First-principles data

According to optB86b-vdW, Lu4Si3GeS4 (space group I-42m) (remark: doubtful: it includes the strain energy of another functional's geometry) has a ΔE_mix vs. P4/nmm LuGeS and P4/nmm LuSiS of 3.936 meV/atom.